DFT results

Crystal	Case	Method	Si-H distance at the transition state (a bond that the reaction forms) [Å]	C-H distance at the transition state (a bond that the reaction breaks) [Å]	Si-O distance at the transition state (a bond that the reaction breaks) [Å]	Lower bound on the transition state's imaginary frequency [cm-1]
α-cristobalite SiO2(101) with 4.9 single silanols per nm²	reaction O-Si(OEt)3* → O-SiH(OEt)2* + MeCH=O (β-hydride elimination; following O-H* + Si(OEt)4 → O-Si(OEt)3* + EtOH; the grafted Si is bonded to one O of the surface), 1.63 nm² cell	r²SCAN+rVV10	1.57	1.63	2.01	432